Simulation summary

| formula | symmetry | case | functional | substitutional energy [eV] |
|---|---|---|---|---|
| Hg3Zn4Te7 | Cm | Cu substituting for Zn (site 4 of 4), 1 in 12 | PBEsol | 0.86 |